According to HSE06, the point defect Cr_Hf in HZO [Pc, no. 7] (polar orthorhombic phase, Hf/Zr in alternating (001) planes, q = -2, S = 2, approx. C1 symmetry) has a total spin population on the Cr atoms of 3.73 electrons, a total spin population on the Hf atoms of 0.01 electrons, a total spin population on the O atoms of 0.23 electrons and a total spin population on the Zr atoms of 0.03 electrons.